Computed values

We ran r²SCAN+rVV10 on the (11-20) surface of rhombohedral MgMnTe2 [No. 160] and found that its ionisation energy is 5.77 eV. When MgZn4Se5 [I-4] is calculated with DFT-r2SCAN, the formation enthalpy is -0.97 eV/atom. When Au_{i} in y-Y2Si2O7 is calculated with the study of a defect (r²SCAN, against HSE06's band edges), the ΔHf of the defect at EF = E_VBM + Eg/2 in its most favorable growth limit is 3.47 eV and the energy to form the interstitial from its elemental reservoir at a mid-gap Fermi level is 3.47 eV. We ran DFT-r2SCAN on tetragonal Hf3Sn [No. 139] and found that its calculated electronic band gap is 0.00 eV.